Simulation summary

We ran DFT-HSE06 on O_i in a-InGaZnO<sub>4</sub> (quench rate 3 K/ps) (at a site where it rests at charge 0 as a peroxide ion, with O bonded to Ga at 2.01 Å, In at 2.19 Å, In at 2.30 Å, and O bonded to Zn at 1.96 Å, In at 2.42 Å) (remark: a learned potential made the glass; not checked against measurements, and a related check on crystals missed; a single hole may be bound too weakly; one site in one model) and found that its transition level ε(0/-) measured down from the CBM is 0.69 eV, its transition level ε(-/2-) measured down from the CBM is 1.10 eV, its transition level ε(0/-) measured from the VBM is 1.96 eV and its transition level ε(-/2-) measured from the VBM is 1.54 eV.

When the wet-etch reaction in which aqueous HF<sub>2</sub>⁻ breaks the Si-Si bond of silicon modeled as a Si(SiH<sub>3</sub>)F<sub>2</sub>-SiH<sub>3</sub> cluster (no further explicit waters, etchant at 1 mol/L, associative path) is calculated with ωB97M-V/SMD//B3LYP-D4 (remark: this method missed its lab check; with so few waters the barrier may be far off), the gas-phase electronic energy term in the Gibbs free energy barrier ΔG‡ at 25 °C is 57.8 kJ mol⁻¹, the implicit-solvent correction to the activation free energy at 25 °C is 5.4 kJ mol⁻¹, the zero-point energy contribution to the Gibbs free energy of activation at 25 °C is -3.9 kJ mol⁻¹, the thermal enthalpy contribution to the Gibbs free energy of activation at 25 °C is -1.1 kJ mol⁻¹ and the −TΔ‡S (25 °C) is 2.8 kJ mol⁻¹.

We ran TASK on r2SCAN geometries on MgZnO2 (Pmc21) with In on 6.25% of the Mg sites (1.3×10²¹ cm⁻³) (ordered alloy, periodic array of neutral dopants, at the undoped r2SCAN lattice, no spin-orbit coupling) (remark: the same calculation in HSE06 missed its lab check; the Fermi level is uncertain) and found that its ε<sub>F</sub> − ε<sub>v</sub> is 4.209 eV and its absorption-edge blueshift is 0.442 eV.

When the vacancy-Ca pair (VMg–CaMg) in MgO (magnesia) (in the lowest form on its migration path) is calculated with DFT-HSE06 (remark: not checked against measurements), the relaxation volume (charge state -2, electron reservoir at the VBM) is 14.2 Å3 and the ΔV<sub>rel</sub> (q = -2, E<sub>F</sub> = E<sub>C</sub>) is -6.5 Å3.